Within r²SCAN+rVV10, the band of the Ga-O stretch of OH bonded to Ga (the higher in wavenumber of 2 such; one mode per cell) on amorphous InGaZnO4 surface carrying 6.9 × 10¹⁴ OH/cm² (simulation cell of 1.2 nm²) (remark: such values missed their lab check in r2SCAN+rVV10; one small patch, and a learned potential made the glass) is found to have a band position (harmonic approximation) of 682 cm⁻¹ and an ω_harm (D in place of H) of 668 cm⁻¹.
Within ωB97X-D3(BJ), gaseous Ru(CO)2(NH3)⁻ (doublet, anion of: amminedicarbonylruthenium) is found to have a Hirshfeld charge of the ruthenium atom of -0.30 e, a Hirshfeld charge per carbonyl ligand of -0.41 e, a stockholder (Hirshfeld) charge on the ammine group of 0.12 e, a net Hirshfeld spin population at the Ru site of 0.68, a lowest net spin Nα − Nβ on one CO ligand (Hirshfeld partitioning) of 0.07 and a highest CO ligand spin population (Hirshfeld) of 0.18.
Within PBEsol, the Ru vacancy on Ru/Si-terminated Pnma Ru2Si(010) (ideal cut) (remark: not checked against measurements; this ideal face wouldn't be stable in equilibrium) is found to have a ΔEf^eff vs. stoichiometric bulk at 300 °C of 0.86 eV.
Within r²SCAN+rVV10, Pca21-phase ZrO2 in which Si fills adjacent cation planes normal to a in turn, on 12.5% of the cation sites (relaxed lattice, Zr28Si4O64 simulation cell) (remark: not checked against measurements) is found to have a theoretical energy gap (counting any defect levels) of 3.99 eV.